r2SCAN meta-GGA gives AuCuO2 in I4_122, no. 98 an electric field gradient V_zz at Au of 25.6 ×10²¹ V/m² and a quadrupole asymmetry parameter for gold of 0.40.
r2SCAN meta-GGA predicts that CrCsP2S7 in C2, no. 5 (at 600 kelvin) has a 50% quantile of the κ_L-weighted phonon frequency distribution for a 100 nm grain size of 64 cm^-1 and a 90% quantile of the κ_L-weighted phonon frequency distribution for a 100 nm grain size of 255 cm^-1.
r2SCAN meta-GGA predicts that SmCuAl in P-62m has an E_f of -0.45 eV atom⁻¹.
r2SCAN with HSE06 band edges predicts that an Al dopant on a Sn site in SnTiO4 in Cm, no. 8 (2a position (0.68, 0, 0.15), optimal growth conditions for forming this defect) has a formation energy ΔE_f with the Fermi level at the center of the bandgap of 0.60 eV.
r2SCAN+U shifted to the HSE06 gap predicts that Ti5TaO12 in C2/m has a 589 nm absorption coefficient due to k-conserving transitions of 7.6 per μm.
r2SCAN+rVV10 gives Hg2RbS2Br in P2_1/m, no. 11 a modulus of the mercury nuclear quadrupole coupling e²Qq/h of 656 MHz and a maximum mercury nuclear quadrupole resonance (NQR) frequency of 329 MHz.
r2SCAN with HSE06 band edges gives Dy on Cu's site in RbCu2VS4 in Ama2 (site 4b at 0.25 0.4 0.25, in the growth that favours it most) (remark: further charges may be stable) a formation energy at the VBM for charge state 0 of 2.36 eV.
r2SCAN+rVV10 with HSE06 band edges predicts that CsPbF3(110) on hexagonal CdS(11-20) (remark: this method missed its lab check) has a CBO (CsPbF3 relative to CdS) of 0.73 eV.
r2SCAN meta-GGA gives In11PtCe3 in P4/mmm, no. 123 a mean Bader basin volume V_Bader of Ce of 22.5 Å³, a mean Bader basin volume V_Bader of Pt of 25.2 Å³ and a mean Bader basin volume V_Bader of In of 25.8 Å³.
r2SCAN + spin-orbit coupling gives MgEuF4 in Cmcm, no. 63 a magnetocrystalline anisotropy energy per unit volume of 0.14 MJ/m³ and a MAE of 0.071 meV per magnetic atom.
r2SCAN + spin-orbit coupling gives olivine ferric orthophosphate a magnetocrystalline anisotropy energy per unit volume of 0.037 MJ/m³ and a MAE of 0.016 meV per magnetic atom.
r2SCAN meta-GGA gives AuMnAsO in P4/nmm, no. 129 a modulus of the gold nuclear quadrupole coupling e²Qq/h of 52.0 MHz and a maximum gold nuclear quadrupole resonance (NQR) frequency of 26.0 MHz.
r2SCAN with HSE06 band edges gives W on Tb's site in Tb3WO6(BO3) in P63 (remark: 4f levels left out) a (3+/2+) defect level above the top of the valence band of 2.94 eV, a (3+/2+) defect level below the bottom of the conduction band of 1.92 eV, a (2+/1+) defect level above the top of the valence band of 3.76 eV, a (2+/1+) defect level below the bottom of the conduction band of 1.10 eV, a (1+/0) defect level above the top of the valence band of 3.94 eV and a (1+/0) defect level below the bottom of the conduction band of 0.92 eV.
r2SCAN meta-GGA gives AuCa in Pnma, no. 62 an electric field gradient V_zz at Au of 13.2 ×10²¹ V/m² and a quadrupole asymmetry parameter for gold of 0.63.
r2SCAN + spin-orbit coupling gives ZrFe2CP in Cmcm a Fe orbital magnetic moment (spin quantization axis along a) of 0.045 μB.
r2SCAN with HSE06 band edges predicts that a Sb dopant on a Ge site in krieselite (Al2GeO4F2) (growth conditions giving the lowest defect formation energy) has a formation energy ΔE_f with the Fermi level at the center of the bandgap of 1.22 eV.